{"compound": "gas-phase reaction InH2(NiPr2) → InH + HNiPr2", "method": "CCSD(T)//PBE0-D3(BJ)", "remark": "not checked against measurements", "activation enthalpy at 298 K (one step) [kJ/mol]": 192.1}
{"compound": "amorphous MoO3 with an OH density of 4.1 nm⁻², as a model of native Mo oxide", "system": "reaction O-[C6H11]* + HfCl4 → O-HfCl3* + [C6H11]Cl at a full inhibitor layer of 3-hexyne (bound by hexyne + H* → C6H11*; 2.7 per nm²), less one molecule per cell,, 1.46 nm² surface unit cell", "method": "r2SCAN+rVV10", "remark": "not checked against measurements; a structure isn't fully relaxed; from a constrained structure, not a true saddle; one patch of a glass that a learned potential made", "transition-state energy (relative to the separated reactants) [eV]": 0.87, "activation barrier (from the adsorbed state) [eV]": 1.97}